Compound & Space group & Case & Theory & Remark & IP [eV] \\
\hline
W2MoS6 & Cm & sheet, 2 layers & optB88-vdW & doubtful & 5.4 \\
monoclinic ordered Hf0.8Ti0.2Se2 & C2/m, No. 12 & two-dimensional structure, 1-layer & LDA & - & 5.7 \\